Computed values

HSE06 hybrid DFT gives Na3Cd3OsO8 (R-3m, #166) a sizes of the largest moments within atomic spheres (Os) of 0.53 μB.
HSE06 hybrid DFT predicts that Ba2Cu3RhF12 (R-3m, #166) has a sizes of the largest moments within atomic spheres (Cu) of 0.65 μB.
HSE06 hybrid DFT gives LiSrMnBr6 (P312, #149) a sizes of the largest moments within atomic spheres (Br) of 0.13 μB.
HSE06 hybrid DFT predicts that Ra2LaPtO6 (Fm-3m, #225) has a sizes of the largest moments within atomic spheres (Pt) of 0.46 μB.